First-principles data

Compound, Theory, Distance from the central P to the ligand N atom [Å], q_IAO of the central P [e], q(P) of the central atom from Bader analysis [e]
gaseous P(NMe2), PBE0-D3(BJ), 1.648, 0.07, 0.60